Simulation summary

Crystal  System  Theory  Remark  Result
a-HfO$_2$ with a surface OH coverage of 6.7 per nm²  reaction O-H* + HfCp(NMe2)3 → O-Hf(C5H5)(NMe2)2* + HNMe2 (HfCp(NMe2)3 = (cyclopentadienyl)tris(dimethylamido)hafnium) at a full inhibitor layer of 2,2,6,6-tetramethyl-3,5-heptanedione (enol) (bound by Hthd + OH* → C11H19O2* + H2O; 1.7 per nm²), less one molecule per cell,, A = 1.19 nm² per cell  r2SCAN+rVV10  one patch of a glass that a learned potential made  reacting H-N distance at the transition state 1.92 Å; reacting Hf-O distance at the transition state 2.37 Å; reacting O-H distance at the transition state 0.98 Å; reacting Hf-N distance at the transition state 2.17 Å
clean Mo(110) surface  reaction [C6H5N]H* + Hf(NMe2)4 → [C6H5N]Hf(NMe2)3* + HNMe2 (Hf(NMe2)4 = tetrakis(dimethylamido)hafnium) at a full inhibitor layer of aniline (bound by aniline → C6H6N* + ½ H2; 2.6 per nm²), A = 1.54 nm² per cell  r2SCAN+rVV10  -  reacting H-N distance at the transition state (shorter of two) 1.29 Å; reacting H-N distance at the transition state (longer of two) 1.41 Å; reacting Hf-N distance at the transition state (shorter of two) 2.32 Å; reacting Hf-N distance at the transition state (longer of two) 2.34 Å
hydroxylated monoclinic ZrO2(-111), with 4.5 bridging OH per nm²  reaction O-H* + Hf(NMe2)4 → O-Hf(NMe2)3* + HNMe2 (Hf(NMe2)4 = tetrakis(dimethylamido)hafnium) at a full inhibitor layer of aniline (bound by aniline + OH* → C6H6N* + H2O; 2.3 per nm²), 1.33 nm² cell  r2SCAN+rVV10  -  reacting H-N distance at the transition state 1.34 Å; reacting Hf-O distance at the transition state 2.20 Å; reacting O-H distance at the transition state 1.15 Å; reacting Hf-N distance at the transition state 2.14 Å
a-SiO$_2$ with a surface OH coverage of 4.1 per nm²  reaction O-H* + HfCp(NMe2)3 → O-Hf(C5H5)(NMe2)2* + HNMe2 (HfCp(NMe2)3 = (cyclopentadienyl)tris(dimethylamido)hafnium) at a full inhibitor layer of trimethoxy(phenyl)silane (bound by SiPh(OMe)3 + H* → SiC8H11O2* + CH4O; 2.1 per nm²), less one molecule per cell,, A = 1.45 nm² per cell  r2SCAN+rVV10  one patch of a glass that a learned potential made; the reference layer relaxed to a lower form; the slab has a lower form  reacting H-N distance at the transition state 1.37 Å; reacting Hf-O distance at the transition state 3.49 Å; reacting O-H distance at the transition state 1.16 Å; reacting Hf-N distance at the transition state 2.16 Å
a-Ta$_2$O$_5$ with a surface OH coverage of 4.7 per nm²  reaction O-H* + Hf(NMe2)4 → O-Hf(NMe2)3* + HNMe2 (Hf(NMe2)4 = tetrakis(dimethylamido)hafnium) at a full inhibitor layer of trimethoxy(propyl)silane (bound by Si(nPr)(OMe)3 + H* → SiC5H13O2* + CH4O; 1.6 per nm²), less one molecule per cell,, A = 1.27 nm² per cell  r2SCAN+rVV10  an unconfirmed saddle; one patch of a glass that a learned potential made; the slab has a lower form  reacting H-N distance at the transition state 1.83 Å; reacting Hf-O distance at the transition state 2.32 Å; reacting O-H distance at the transition state 1.00 Å; reacting Hf-N distance at the transition state 2.10 Å
amorphous Al2O3 with 7.2 OH per nm²  reaction O-H* + Hf(NMe2)4 → O-Hf(NMe2)3* + HNMe2 (Hf(NMe2)4 = tetrakis(dimethylamido)hafnium) at a full inhibitor layer of bis(dimethylamino)dimethylsilane (bound by SiMe2(NMe2)2 + H* → SiC4H12N* + C2H7N; 1.8 per nm²), less one molecule per cell,, 1.11 nm² cell  r2SCAN+rVV10  one patch of a glass that a learned potential made; the slab has a lower form  reacting H-N distance at the transition state 1.51 Å; reacting Hf-O distance at the transition state 2.19 Å; reacting O-H distance at the transition state 1.08 Å; reacting Hf-N distance at the transition state 2.21 Å
Cu$_2$O(100) with 5.6 bridging OH/nm² (model of native copper oxide)  reaction O-H* + Hf(NMe2)4 → O-Hf(NMe2)3* + HNMe2 (Hf(NMe2)4 = tetrakis(dimethylamido)hafnium) at a full inhibitor layer of bis(dimethylamino)dimethylsilane (bound by SiMe2(NMe2)2 + H* → SiC4H12N* + C2H7N; 1.4 per nm²), A = 1.43 nm² per cell  r2SCAN+rVV10  an unconfirmed saddle  reacting H-N distance at the transition state 1.74 Å; reacting Hf-O distance at the transition state 2.86 Å; reacting O-H distance at the transition state 1.01 Å; reacting Hf-N distance at the transition state 2.15 Å
non-crystalline Si$_3$N$_4$ with 4.3 surface NH$_2$ and 4.3 surface NH per square nanometer  reaction N-H* + Mo(NMe2)4 → N-Mo(NMe2)3* + HNMe2 (Mo(NMe2)4 = tetrakis(dimethylamido)molybdenum) at a full inhibitor layer of acetylacetone (enol) (bound by Hacac + NH2* → C5H7O2* + NH3; 3.4 per nm²), less one molecule per cell,, A = 1.16 nm² per cell  r2SCAN+rVV10  one patch of a glass that a learned potential made; the slab has a lower form  reacting H-N distance at the transition state (shortest of 4) 1.02 Å; reacting H-N distance at the transition state (longest of 4) 2.64 Å; reacting Mo-N distance at the transition state (shorter of two) 2.12 Å; reacting Mo-N distance at the transition state (longer of two) 2.29 Å
clean Ru(0001) surface  reaction [C5H6O2]H* + Ti(NMe2)4 → [C5H6O2]Ti(NMe2)3* + HNMe2 (Ti(NMe2)4 = tetrakis(dimethylamido)titanium) at a full inhibitor layer of acetylacetone (enol) (bound by Hacac → C5H7O2* + ½ H2; 2.5 per nm²), less one molecule per cell,, A = 1.57 nm² per cell  r2SCAN+rVV10  -  reacting H-N distance at the transition state 1.04 Å; reacting Ti-O distance at the transition state 2.94 Å; reacting O-H distance at the transition state 2.13 Å; reacting Ti-N distance at the transition state 2.15 Å
clean W(110) surface  reaction [C4H10O3P]H* + Hf(NMe2)4 → [C4H10O3P]Hf(NMe2)3* + HNMe2 (Hf(NMe2)4 = tetrakis(dimethylamido)hafnium) at a full inhibitor layer of butylphosphonic acid (bound by BuPO3H2 → PC4H10O3* + ½ H2; 5.4 per nm²), less one molecule per cell,, A = 1.48 nm² per cell  r2SCAN+rVV10  the reference layer relaxed to a lower form  reacting H-N distance at the transition state 1.03 Å; reacting Hf-O distance at the transition state 2.96 Å; reacting O-H distance at the transition state 1.80 Å; reacting Hf-N distance at the transition state 2.28 Å
bare (100) face of TiN  reaction RuCp2 → C10H9Ru* + H* (by C-H scission, with the H going to the surface's N; RuCp2 = bis(cyclopentadienyl)ruthenium) at a full inhibitor layer of butanethiol (bound by BuSH → C4H9S* + ½ H2; 5.6 per nm²), less one molecule per cell,, A = 1.78 nm² per cell  r2SCAN+rVV10  an unconfirmed saddle; other bonds change too; the reference layer relaxed to a lower form  reacting H-N distance at the transition state 1.27 Å; reacting C-H distance at the transition state 1.63 Å; reacting C-Ti distance at the transition state 2.30 Å
a-InGaZnO$_4$ with a surface OH coverage of 6.9 per nm²  reaction O-H* + Hf(NMe2)4 → O-Hf(NMe2)3* + HNMe2 (Hf(NMe2)4 = tetrakis(dimethylamido)hafnium) at a full inhibitor layer of (dimethylamino)trimethylsilane (bound by SiMe3(NMe2) + H* → SiC3H9* + C2H7N; 3.4 per nm²), less one molecule per cell,, A = 1.16 nm² per cell  r2SCAN+rVV10  one patch of a glass that a learned potential made; the slab has a lower form  reacting H-N distance at the transition state 1.31 Å; reacting Hf-O distance at the transition state 2.35 Å; reacting O-H distance at the transition state 1.17 Å; reacting Hf-N distance at the transition state 2.23 Å
disordered RuO$_2$ on Ru(0001) with an OH density of 3.8 nm⁻² (ruthenium native-oxide model)  reaction O-H* + Hf(NMe2)4 → O-Hf(NMe2)3* + HNMe2 (Hf(NMe2)4 = tetrakis(dimethylamido)hafnium) at a full inhibitor layer of (dimethylamino)trimethylsilane (bound by SiMe3(NMe2) + H* → SiC3H9* + C2H7N; 2.5 per nm²), less one molecule per cell,, A = 1.57 nm² per cell  r2SCAN+rVV10  one patch of a glass that a learned potential made  reacting H-N distance at the transition state 1.34 Å; reacting Hf-O distance at the transition state 2.10 Å; reacting O-H distance at the transition state 1.19 Å; reacting Hf-N distance at the transition state 2.35 Å